HSE06 on r2SCAN geometries gives an O atom (bonded to 1 In, 1 Ga and 1 Zn; 2.94 Å from the defect) at interstitial H (charge -1; as H on metal; nearest metals Zn at 1.7 Å, Ga at 1.8 Å, Ga at 3.0 Å, Zn at 3.3 Å and Ga at 3.3 Å) in amorphous InGaZnO4 (cooled at 3 K/ps) (remark: such values missed their lab check; a learned potential made the glass; usually not the lowest form at this charge; includes a lasting rearrangement of the glass) a ¹⁷O NMR quadrupolar coupling parameter C_Q of 5.34 MHz.